Al2O3 on In3GaZn2O8 (both amorphous), O atom (bonded to 2 Al at 1.71 to 1.75 Å and 1 In at 2.16 Å; 2.9 Å from the defect's centre; 0.9 Å into the amorphous In3GaZn2O8 from the interface) at an O vacancy (charge +2; 1.2 Å into the amorphous Al2O3 from the interface) in a stack by r2SCAN ΔSCF on HSE06 geometries (remark: atoms' shifts narrowly missed their lab check; one small model of the interface; includes a wider rearrangement of the stack) => O 1s core-level shift with respect to the mean binding energy in the interior of a-In3GaZn2O8 without the defect 0.94 eV
short-circuited Mo(110)/wurtzite Al0.67Sc0.33N(0001)/Mo(110) capacitor, 8 cation planes thick, ordered alloy with zigzag chains of the rarer cation, bcc Mo strained to fit the film, abrupt single-domain model, with 1/3 N removed for each outermost cation at its top interface, polarized toward the top interface, at the interface that the polarization points away from by r2SCAN+rVV10 (remark: not checked against measurements) => interface distance d from the film's terminal cations to the electrode's first atomic layer 2.55 Å, intralayer buckling of the electrode's 1st layer 0.28 Å, QTAIM charge per unit area on the closer half of the electrode 3.26 e/nm², ⟨q_Bader⟩ of the film's outermost N atoms -2.01 e, greatest out-of-plane protrusion of the film's N atoms past its interfacial cation layer 0.86 Å
V_P near the Al2O3/InP(001) interface with In termination, 2.0 Å into the InP from interface 1, the upper cation-terminated (001) face of InP against Al2O3, at a site bonded to 4 In, Fermi level at the VBM of InP, against black P by HSE06 (remark: one site in one model; includes a wider rearrangement of the stack; a charge may be bound only by the small cell; not checked against measurements) => defect formation energy in charge state 0 1.93 eV
a 5-atom Pd cluster on α-cristobalite SiO2(101) with 2.4 OSiMe3 and 2.4 OH per nm², lowest form found, unreacted with the surface by r2SCAN+rVV10 (remark: this method missed its lab check; may include a change of the surface itself; an atom lies within the surface; rests on an intact structure that is metastable against reacting with the surface) => per-atom dissociation energy of the supported cluster into isolated adatoms 0.66 eV, dissociation energy for loss of one atom as an isolated adatom 0.92 eV
silicon (Si) (Fd-3m), O substituting for Si at the Lomer dislocation, Burgers vector 1/2⟨110⟩, line along ⟨110⟩, glide plane (001), core structure: 5/7 ring, one defect per 15.4 Å of line by HSE06 on r2SCAN geometries (remark: not checked against measurements; the crystal between the cell's cores is strongly sheared) => lowest-formation-energy charge state in the dislocation core, EF at midgap 0.00 e, thermodynamically stable defect charge state in bulk, midgap Fermi level 0.00 e, 0/-1 charge-state transition energy in the bulk crystal, away from the dislocation, referenced to the bulk valence band edge 0.81 eV
[Ce(CH4N2O)(H2O)7]3+ (solvent: water), dodecahedral, doublet, ligand bound by 1 carbonyl O; ligand, in any protonation state: urea by B3LYP-D4/C-PCM with no outer waters => harmonic wavenumber of the highest-frequency mode 3837 cm⁻¹
gas-phase DEA channel SbCl3(thf) + e⁻ → Cl⁻ + SbCl2(thf), thf: tetrahydrofuran by ωB97M-V//ωB97X-D3(BJ) (remark: not checked against measurements) => thermochemical reaction threshold ΔE(0 K) -0.16 eV
a 4-atom Bi cluster on bare wurtzite ZnO(10-10), lowest form found, unreacted with the surface by r2SCAN+rVV10 (remark: this method missed its lab check) => per-atom dissociation energy of the supported cluster into isolated adatoms 0.90 eV, dissociation energy for loss of one atom as an isolated adatom 1.36 eV, Eb/n relative to isolated gas-phase atoms (positive = bound) 2.47 eV, fragmentation energy, N → 2 + 2 atoms, both fragments adsorbed 1.03 eV